Calculated properties

We ran GGA-PBE on rhombohedral CoLaO3 (remark: doubtful) and found that its average DOS within approximately ±0.4 eV of the Fermi level is 0.600 states/eV per atom, its spin polarisation in the vicinity of the Fermi level is -48.22 % and its highest spin magnetic moment among all atomic sites is 0.908 μ_B.
When a sheet of HfZrS4 (P2/m) (2 layers) is calculated with HSE06@PBE, the calculated band gap Eg is 1.96 eV.
When W substituting for Hf in HfZr3CN3 (Pmmm) (1 in 4) is calculated with r²SCAN, the a-axis length is 3.244 angstrom, the unit cell dimension b is 4.585 angstrom, the unit cell dimension c is 6.503 angstrom, the ⟨d⟩ from the doped site to its 6 NNs is 2.306 angstrom and the ΔV_atom/V_atom is -0.985 %.
We ran GGA-PBE on a neutral missing N atom (next to 2 Hf and 4 Ti) in TiHfN (Cmmm) (supercell of 24 atoms) and found that its average DOS within approximately ±0.4 eV of the Fermi level is 0.584 states/eV per atom.
We ran PBE+D3(BJ) on a nanosheet of BiSbS3 (R3m) (3-layer) and found that its avg. NN distance rNN is 2.736 angstrom, its thickness between the outermost atoms is 24.87 angstrom and its average interlayer spacing is 9.153 angstrom.
When a sheet of TiSnSe4 (P2/m) (2 layers) is calculated with PBE+D3(BJ), the energy of cleavage is 0.44 J m-2.
When WC (R3m) is calculated with rev-vdW-DF2, the average DOS within approximately ±0.4 eV of the Fermi level is 0.409 states/eV per atom.
We ran GGA-PBE on ZrNbC2 (R-3m) and found that its a-axis length is 3.236 angstrom, its unit cell dimension c is 15.91 angstrom, its crystal density is 7.186 g/cm^3, its avg. NN distance rNN is 2.274 angstrom and its min. internuclear distance is 2.256 angstrom.